First-principles data

Crystal & Case & Theory & Remark & sum of As atomic spin populations [electrons] & sum of Ga atomic spin populations [electrons] \\
\hline
AsGa & arsenic-on-gallium antisite next to a gallium vacancy (As$_{Ga}$–V$_{Ga}$), 0 charge state, S = 1/2, symmetry close to C1 & r2SCAN on HSE06 geometries & probably depends on the cell's size & 0.86 & 0.14 \\